Simulation summary

BiCuCa [F-43m], (110) slab, slab thickness = 7.0 Å
functional: optB88-vdW
CBM depth below vacuum: 3.70 eV

BiPdCuSe3 [P212121], (010) slab, slab thickness = 11.9 Å
functional: HISS
CBM depth below vacuum: 4.88 eV

CrSrBaO4 [P21/m], (100) slab, slab thickness = 11.1 Å
functional: DFT (PBEsol)
CBM depth below vacuum: 2.50 eV

InAgSeTe [Cc], (010) slab, slab thickness = 13.3 Å
functional: LAK
CBM depth below vacuum: 4.21 eV

SnCdK2S4 [I-42m], (100) slab, slab thickness = 15.4 Å
functional: r2SCAN meta-GGA
CBM depth below vacuum: 3.53 eV

Sn5S6Se4 [C2/m], two-dimensional structure, thickness of 2 layers
functional: rVV10
CBM depth below vacuum: 5.55 eV

germanium monophosphide, Si_P in a sheet, 1 out of 18
functional: HSE06 hybrid DFT
remark: doubtful
CBM depth below vacuum: 4.83 eV

InTlF3 [C2/m], (110) slab, slab thickness = 16.7 Å
functional: HSEsol
CBM depth below vacuum: 3.09 eV

AsSBr [P21/m], two-dimensional structure, 1-layer-thick film
functional: HSE06+D3
CBM depth below vacuum: 4.49 eV

AuScBaS3 [P21/m], (010) slab, slab thickness = 7.8 Å
functional: DFT-LDA
CBM depth below vacuum: 3.61 eV

potassium hexafluoroarsenate(V) [R-3m], (11-20) slab, slab thickness = 3.7 Å
functional: WC
CBM depth below vacuum: 4.28 eV

BaPtTeO6 [P312], (11-20) surface, 7.9 Å film
functional: r2SCAN+rVV10
remark: doubtful: the cells may differ in a second way, such as a distortion that only some of them made, so their differences needn't come from the stated change
CBM depth below vacuum: 4.96 eV

ZnMgTe2 [Pna21], (100) slab, slab thickness = 11.4 Å
functional: r2SCAN+D3(BJ)+SOC
CBM depth below vacuum: 3.14 eV

CaOCl [C2/m], sheet, 2 layers
functional: r2SCAN+D3(BJ)-ATM
CBM depth below vacuum: 4.23 eV

CdMgTe2 [Pmc21], (110) slab, slab thickness = 7.9 Å
functional: r2SCAN+D4
CBM depth below vacuum: 3.41 eV

KRb2At3 [P-3m1], (11-20) slab, slab thickness = 10.4 Å
functional: DFT (PBEsol)
CBM depth below vacuum: 2.31 eV